{"formula": "H-terminated Si(100)-(2×1) (one H per dimer atom)", "case": "band of the antisymmetric N-C stretch of CH3 bonded to N (mixed with the rock of CH3 bonded to N; 2 modes per cell) at the reacting site after the step Si-H* + HfCp(NMe2)3 → Si-Hf(C5H5)(NMe2)2* + HNMe2, 1.2 nm² cell", "xc": "r2SCAN+rVV10", "remark": "not checked against measurements; this method's intensities are noisy on Si and Ge, and weak ones by twofold or more; the product may have lower forms", "IR intensity per cell from the dynamic dipole normal to the surface [km/mol]": 15}
{"formula": "OH-terminated amorphous SiO₂ (4.1 OH nm⁻²)", "case": "band of the Si-O stretch of OH bonded to Si (mixed with the bend of OH bonded to Si; motion of the slab's own bonds; the highest in wavenumber of 3 such; one mode per cell) at the reacting site after the step O-SiHCl2* + H2O → O-SiHCl(OH)* + HCl (earlier: SiHCl3 binds at O-H and loses Cl as HCl), 1.5 nm² cell", "xc": "r2SCAN+rVV10", "remark": "not checked against measurements; one small patch, and a learned potential made the glass; the product may have lower forms", "IR intensity per cell from the dynamic dipole normal to the surface [km/mol]": 22}